Computed values

compound & symmetry & method & calculated band gap with SOC [eV] \\
\hline
tetragonal ZnTiHf & I4mm & r²SCAN & 0.00 \\
trigonal IrLaCl & P-3m1 & HSE06 & 0.00 \\
monoclinic Au$_4$Ba$_3$Sb$_2$ & C2/m & HSE06 & 0.00 \\
orthorhombic PtPd$_2$Ge$_2$ & Cmc2$_1$ & r²SCAN & 0.00 \\
tetragonal ULa$_{10}$S$_{16}$ & P-4 & r²SCAN & 0.00 \\
HfCuZn4 & P4/mmm & r²SCAN & 0.00 \\
triclinic V$_{16}$Bi$_3$O$_{32}$ & P1 & r2SCAN+U & 0.11 \\
tetragonal InPdPt$_2$ & P4/mmm & r²SCAN & 0.00 \\
orthorhombic TaTiB$_3$ & Cmcm & r²SCAN & 0.00 \\
orthorhombic AuGeSe & Pca2$_1$ & HSE06 & 0.00 \\
triclinic Pu$_3$LiK$_4$O$_{12}$ & P1 & r2SCAN+U & 1.11 \\
trigonal Pb$_7$Tl$_2$ & P-31m & r²SCAN & 0.00 \\
monoclinic Pt$_4$Co$_2$Fe$_3$ & C2/m & r²SCAN & 0.00 \\
tetragonal SnAlLa$_{14}$ & P4/mmm & r²SCAN & 0.00 \\
RuPtP & Pnma & r²SCAN & 0.00 \\
orthorhombic BiRb$_7$O$_2$ & Cmmm & r2SCAN+rVV10 & 0.00 \\